Within PBEsol, the (10-10) facet of MnAl5 [P-62m] (4.0 Å slab) is found to have a magnetization M of 0.33 μB/atom.

Within PBEsol+SOC, the (001) facet of FeTi2O5 [Cmcm] (5.0 Å slab) is found to have an electron work function of 4.01 eV.

Neutral Se on the Hf site (Se_Hf) in HfPtSe2Te2 [P-3m1] (24-atom simulation cell) was studied in LDA (remark: doubtful), where its mean density of states in a window of roughly ±0.4 eV centred on EF equals 0.242 states/eV per atom.

CaCuAs [P-62m] was studied in MACE-MPA-0 (machine-learned potential), where its average volume per atom equals 19.3 Å3/atom.

Within PET-MAD-S 1.6 (machine-learned potential), YScN2 [C2/m] (remark: without LO-TO splitting) is found to have a maximum zone-center phonon frequency (no LO-TO splitting) of 612 cm-1.

Within LDA, a neutral O vacancy (V_O) (next to 3 Mg and 1 Sn) in ordered Mg1.5Zn0.5SnO4 [Imm2] (28-atom cell, μi = μi(pure element)) (remark: doubtful: it includes the strain energy of another functional's geometry) is found to have a formation enthalpy of 5.04 eV.

Within PET-MAD-S 1.6 (machine-learned potential), ordered ScSe0.8S0.2 [Immm] is found to have a modulus of rigidity (Hill average) of 48.56 GPa, a Hill Young's modulus EH of 123.4 GPa, a polycrystalline Poisson's ratio ν (Hill average) of 0.271, a polycrystalline longitudinal elastic wave velocity vl of 5.665 km s⁻¹, an isotropic aggregate VS of 3.176 km s⁻¹ and an elastic Debye temperature θD of 389.3 K.

Within PBEsol, NbV3O10 [Pm] (remark: doubtful: it relaxed to a cell whose proportions differ from the given one's by over 8%) is found to have a formation energy per atom of -2.40 eV/atom.

Within r²SCAN+rVV10, a neutral C vacancy (V_C) in Ir2Ni4In2C [P4/mmm] (36-atom cell, μi = μi(pure element)) is found to have a formation enthalpy of 0.56 eV.

Within r²SCAN, Sb substituting for Sc (Sb_Sc) (15-fold site) in Sc5Si3 [P63/mcm] (site fraction 1/20) is found to have an a-axis lattice constant of 7.899 Å, a length of lattice vector c of 5.829 Å, an average distance from the dopant site to its 15 nearest neighbors of 3.323 Å and a change in average atomic volume of 0.122 %.

Within PBEsol, WMo2VSe8 [P3m1] is found to have a mean density of states in a window of roughly ±0.4 eV centred on EF of 0.172 states/eV per atom, a spin polarization P close to the Fermi level of -11.62 % and a largest atomic spin magnetic moment of 1.086 μ_B.

The (10-10) surface of Hf2CrB6 [P6/mmm] (18.4 Å film) was studied in PBEsol, where its surface energy equals 3.29 J m⁻².

A neutral Pd vacancy in Pd2Se3 [R-3c] (30-atom cell, Se-rich) was studied in PET-OMat-S (machine-learned potential), where its formation enthalpy equals 0.63 eV.

Within r²SCAN, MgZn2S3 [Cmc21] is found to have an average volume per atom of 20.5 Å3/atom.

Within PET-MAD-S 1.6 (machine-learned potential), Ti6AuAs2 [P-62m] is found to have a modulus of rigidity (Hill average) of 69.71 GPa, a Hill Young's modulus EH of 179.7 GPa, a single-crystal elastic constant C11 of 240.6 GPa, a single-crystal elastic constant C12 of 100.5 GPa, a single-crystal elastic constant C13 of 103.8 GPa and a single-crystal elastic constant C33 of 188.1 GPa.

The (110) facet of Sr2Ca2In2N [I41/amd] (3.6 Å slab) was studied in r²SCAN+D3(BJ)-ATM, where its electron work function equals 2.31 eV.

The (11-20) surface of SrCaAg2As2 [P-3m1] (11.1 Å film) was studied in HISS, where its CBM depth below vacuum equals 3.39 eV.

The (010) facet of double perovskite La2ZnIrO6 (8.6 Å slab) was studied in r²SCAN+D3(BJ), where its CBM depth below vacuum equals 4.43 eV.

A neutral B interstitial defect (B_i) in RuPtO4 [P21/c] (24-atom simulation cell) was studied in HSE06, where its mean density of states in a window of roughly ±0.4 eV centred on EF equals 0.170 states/eV per atom.

Within HSEsol, the (110) surface of Sc3Zn2Ga [P4/mmm] (9.3 Å film) (remark: doubtful: it includes the strain energy of another functional's geometry) is found to have a surface energy of 1.55 J m⁻².

Within HSE06, the (100) facet of SrAg3Ga [I4mm] (9.4 Å slab) is found to have a calculated electronic band gap of 0.00 eV.

CsLiCuAgBr4 [C2] was studied in HSE06, where its formation energy per atom equals -1.20 eV/atom.

Within PET-OMat-S (machine-learned potential), Ru substituting for Pd in PdAl [P213] (1 in 16) is found to have a ΔE_sub of 0.85 eV.

Within optB88-vdW, a neutral Br vacancy (V_Br) in RbMnCl2Br [I4/mcm] (30-atom simulation cell) is found to have a calculated largest gap near EF of 2.051 eV and a calculated ε(lowest unoccupied) − ε(highest occupied) of 0.000 eV.

Within r²SCAN, a neutral Pd vacancy (V_Pd) (next to 2 Pd) in Sr3Pd3Si [P-1] (28-atom cell, μi = μi(pure element)) is found to have a formation enthalpy of 1.39 eV.

Ta substituting for Ti (Ta_Ti) in CaTiGeO5 [C2/c] (site fraction 1/4) was studied in DD-r²SCANH, where its calculated largest gap near EF equals 3.756 eV, its calculated ε(lowest unoccupied) − ε(highest occupied) equals 1.715 eV, its total magnetic moment per cell equals 1 μ_B and its largest atomic spin magnetic moment equals 0.608 μ_B.

The (11-20) facet of K6O2Se [P-31m] (3.4 Å slab) was studied in r²SCAN+D3(BJ)-ATM, where its ionization potential equals 2.44 eV.

Within WC, Pb3ZnSTe2Se [Pm] is found to have an alloy formation enthalpy from the Amm2 parent compounds Pb3ZnSTe3 and Pb3ZnSSe3 of 12.36 meV atom⁻¹.

Within MS-B86bl, Ta3C2 [R-3c] (remark: doubtful: it includes the strain energy of another functional's geometry) is found to have a formation energy per atom of -0.57 eV/atom.

The (110) facet of Rh2ZnGe [Fm-3m] (4.2 Å slab) was studied in PET-MAD-S 1.6 (machine-learned potential), where its surface energy equals 1.50 J m⁻².

Within HSE06, neutral interstitial Nb (Nb_i) in Mg2Nb2O7 [P-1] (44-atom simulation cell) is found to have a max. displacement of host atoms of 0.469 Å.

Ge substituting for As (next to 4 In) in In3Ga2As2Sb3 [R3m] (1 in 8) was studied in r²SCAN, where its a-axis lattice constant equals 4.379 Å, its length of lattice vector c equals 54.03 Å, its average distance from the dopant site to its 4 nearest neighbors equals 2.603 Å and its change in average atomic volume equals -0.232 %.